Computed values

hydroxyl-covered monoclinic HfO<sub>2</sub>(-111) with OH densities of 2.3 nm⁻² (terminal) and 2.3 nm⁻² (bridging), surface Hf atom (bonded to 6 O, and to N of the adsorbate; 1.8 Å below the adsorbate-free surface's top heavy atom; one of 2 alike) beside the adsorbed product of the step O-Hf(NMe2)3* + O → O-Hf(NMe2)2(NMeCH2)* + OH (earlier: Hf(NMe2)4 binds at O-H and loses NMe2 as HNMe2), coverage 0.76 per nm²
functional: r2SCAN+rVV10
remark: the product may have lower forms
length of the shortest hafnium–oxygen bond: 2.06 angstrom
distance from Hf to its farthest bonded O neighbor: 2.27 angstrom
bond length between surface Hf and adsorbate N: 2.39 angstrom